Calculated properties

Compound & Symmetry & System & Functional & Remark & Result \\
\hline
orthorhombic ordered Pt$_{2}$Ge$_{0.5}$Si$_{0.5}$ & Pmc2$_{1}$, no. 26 & - & LDA (VWN) & - & mean density of states in a window of roughly ±0.4 eV centred on E$_{F}$ 0.214 states/eV per atom \\
orthorhombic TaW$_{3}$S$_{8}$ & Imm2, no. 44 & - & rev-vdW-DF2 & doubtful & mean density of states in a window of roughly ±0.4 eV centred on E$_{F}$ 0.223 states/eV per atom \\
δ-molybdenum mononitride & P6$_{3}$mc, no. 186 & biaxial ε$_{∥}$ = -2%, (0001) plane & LDA & doubtful: the average over energy may be far from the value at the Fermi level itself, and can even change the other way & mean density of states in a window of roughly ±0.4 eV centred on E$_{F}$ 0.427 states/eV per atom \\
tetragonal NbNi$_{9}$Zn$_{2}$ & P4/mmm, no. 123 & - & PBEsol & doubtful & mean density of states in a window of roughly ±0.4 eV centred on E$_{F}$ 0.831 states/eV per atom; degree of spin polarisation around E$_{F}$ -33.53 % \\
W3MoSe2Te6 & Pm & -1.5% biaxial strain in the (001) plane & rev-vdW-DF2 & - & mean density of states in a window of roughly ±0.4 eV centred on E$_{F}$ 0.281 states/eV per atom; energy difference ΔE with respect to the unstrained lattice 6.087 meV per atom; avg. in-plane stress (+ = tension) -2.723 GPa \\
hexagonal BiVS$_{4}$ & P$\bar{6}$m2, no. 187 & ferromagnetic (0001) sheets with alternating magnetization & PBE & - & mean density of states in a window of roughly ±0.4 eV centred on E$_{F}$ 0.766 states/eV per atom; maximum local spin moment 0.000 μB \\
Fe3GaC & Pm-3m & spins ferromagnetic & PBE & - & mean density of states in a window of roughly ±0.4 eV centred on E$_{F}$ 0.901 states/eV per atom; degree of spin polarisation around E$_{F}$ -27.55 %; maximum local spin moment 1.249 μB \\
trigonal Ag$_{5}$CuSn$_{6}$ & P$\bar{3}$m1, no. 164 & (0001) biaxial strain, ε$_{∥}$ = -1.5%, ε$_{⊥}$ = 0 & LDA & - & mean density of states in a window of roughly ±0.4 eV centred on E$_{F}$ 0.327 states/eV per atom; avg. in-plane stress (+ = tension) -3.242 GPa \\
cubic NiPdRh$_{4}$S$_{8}$ & F$\bar{4}$3m, no. 216 & at p = 6 GPa & r²SCAN & - & mean density of states in a window of roughly ±0.4 eV centred on E$_{F}$ 0.564 states/eV per atom \\
ullmannite (nickel antimony sulfide) & - & biaxial ε$_{∥}$ = +1.6%, (001) plane & PBEsol & - & mean density of states in a window of roughly ±0.4 eV centred on E$_{F}$ 0.451 states/eV per atom; energy difference ΔE with respect to the unstrained lattice 5.686 meV per atom; avg. in-plane stress (+ = tension) 3.502 GPa \\
ZrTiSn2S8 & P2/m & +1.6% biaxial strain in the (001) plane, other dimensions held & LDA & - & mean density of states in a window of roughly ±0.4 eV centred on E$_{F}$ 0.215 states/eV per atom \\
monoclinic Hf$_{3}$Ta$_{2}$S$_{2}$Se$_{8}$ & Cm, no. 8 & - & PBE+D3(BJ) & - & mean density of states in a window of roughly ±0.4 eV centred on E$_{F}$ 0.318 states/eV per atom \\